Calculated properties

crystal; case; functional; remark; result
a-SiO2 (4.1 OH/nm²); "tricarbonyl(trimethylenemethane)ruthenium adsorbed on a full inhibitor layer of acetic acid (bound by AcOH + OH* → C2H3O2* + H2O; 3.4 per nm²), 1.45 nm² surface unit cell"; transition-state theory on rev-vdW-DF2//r2SCAN+rVV10; "not checked against measurements; one patch of a glass that a learned potential made; the slab has a lower form; with estimated vibrations"; 150 °C rate constant for desorption as the intact molecule, as log10(k/s⁻¹) 12.5
clean Ru(0001) surface; "tricarbonyl(trimethylenemethane)ruthenium adsorbed on a full inhibitor layer of butylphosphonic acid (bound by BuPO3H2 → PC4H10O3* + ½ H2; 5.7 per nm²), less one molecule per cell,, 1.57 nm² surface unit cell"; transition-state theory on optB88-vdW//r2SCAN+rVV10; "not checked against measurements; the reference layer relaxed to a lower form; with estimated vibrations"; "150 °C rate constant for desorption as the intact molecule, as log10(k/s⁻¹) 11.6; 250 °C rate constant for desorption as the intact molecule, as log10(k/s⁻¹) 12.7"